We ran DFT-PBEsol on RhIn3 [Pnma] (external pressure of 4 GPa) and found that its density of electronic states g(E) within roughly 0.4 eV on either side of the Fermi level is 0.392 states/eV per atom and its enthalpy difference with respect to the P42/mnm structure is -21.09 meV/atom. We ran rSCAN on Hf3Si4C2Ge5 [R3m] and found that its density of electronic states g(E) within roughly 0.4 eV on either side of the Fermi level is 0.419 states/eV per atom. We ran r²SCAN+SOC on AgSnBi [P-43m] and found that its density of electronic states g(E) within roughly 0.4 eV on either side of the Fermi level is 0.503 states/eV per atom. When MnFeCo2Pd4 [Pmm2] is calculated with DFT-PBEsol, the net spin moment is 1.42 Bohr magnetons per atom. We ran DFT-r2SCAN on InS [Pnnm] (+2.25% shear strain between [010] and [100]) and found that its median of the energy distribution of optical transitions is 4.635 eV, its elastic strain energy is 1.203 meV/atom and its shearing stress is 0.682 GPa. We ran DFT-r2SCAN on TaCo6Cu [P4/mmm] (+3% [001] uniaxial strain, lateral dimensions fixed) and found that its theoretical band gap is 0.00 eV. When RuTa3 [P2_1/m] is calculated with DFT-r2SCAN, the theoretical density is 15.83 g/cm³, the mean nearest-neighbor separation is 2.715 angstrom, the unit-cell parameter a is 6.473 angstrom, the b is 3.223 angstrom, the c-axis lattice parameter is 6.475 angstrom and the conventional-cell β is 90.49 °. We ran DFT-r2SCAN on BaZrN2 [R-3m] (-1.6% biaxial strain parallel to (10-10)) and found that its average volume per atom is 15.6 Å³ per atom. We ran DFT-HSE06 on CaK2Se2 [P-3m1] (+1.6% biaxial strain in the (10-10) plane) and found that its effective mass of electrons is 0.27 m_0. When LaScAl2O6 [Imm2] (+1.6% biaxial strain parallel to (001)) is calculated with vdW-DF, the effective mass of electrons is 1.75 m_0. We ran DFT-HSE06 on TiWMn4 [F-43m] and found that its theoretical band gap is 0.00 eV. When TiPdAl [P6_3/mmc] is calculated with DFT-PBEsol, the unit-cell parameter a is 4.441 angstrom, the c-axis lattice parameter is 5.243 angstrom, the theoretical density is 6.722 g/cm³ and the mean nearest-neighbor separation is 2.583 angstrom. When Xe [Im-3m] is calculated with r²SCAN+D3(BJ), the ΔE vs. FCC is 7.91 meV/atom. We ran rev-vdW-DF2 on Ga4N2AsSb [Pmm2] and found that its theoretical band gap is 0.00 eV. When NbMo2PtSe8 [P2/m] is calculated with DFT (LDA) (remark: doubtful: it includes the strain energy of another functional's geometry), the heat of formation is -0.42 eV/atom. When BaPbHf2O6 [Pmm2] is calculated with DFT-PBEsol, the unit-cell parameter a is 4.134 angstrom, the b is 8.258 angstrom, the c-axis lattice parameter is 4.148 angstrom, the theoretical density is 9.354 g/cm³, the mean nearest-neighbor separation is 2.177 angstrom and the smallest first-neighbour distance of oxygen is 2.019 angstrom. When HfMoSn2Se8 [C2/m] is calculated with rev-vdW-DF2, the average volume per atom is 24.7 Å³ per atom. When Cr2Cu4Al5In3 [C2] is calculated with PET-OMat-S (machine-learned potential), the wavenumber of the lowest-lying optical phonon at the Brillouin zone centre (negative if imaginary) is 19.40 1/cm. When C10F8N2 [P2_1/c] is calculated with rVV10, the wavenumber of the lowest-lying optical phonon at the Brillouin zone centre (negative if imaginary) is 19.84 1/cm. When Pt3Ir2PdNi6 [Pmm2] is calculated with DFT-r2SCAN, the net spin moment is 0.54 Bohr magnetons per atom. When Zr2InB [R-3m] is calculated with DFT-PBEsol, the heat of formation is -0.48 eV/atom. We ran DFT-PBEsol on Li3AsS3Te [R3m] and found that its directionally averaged hole effective mass (harmonic mean) is 1.608 m_0, its polycrystalline shear modulus in the Voigt-Reuss-Hill approximation is 4.51 GPa, its Hill Young's modulus EH is 11.56 GPa, its C11 is 17.59 GPa and its C12 is 6.04 GPa. When CBr3F3Ge [C2/m] (external pressure of 4 GPa) is calculated with rVV10, the theoretical minimum direct band gap is 2.666 eV. When TiVSn2S8 [P-3m1] (-1.2% biaxial strain parallel to (0001)) is calculated with r²SCAN+D3(BJ), the density of electronic states g(E) within roughly 0.4 eV on either side of the Fermi level is 0.237 states/eV per atom, the electron spin polarization in an energy window around EF is 72.20 % and the largest on-site spin moment is 1.281 Bohr magnetons.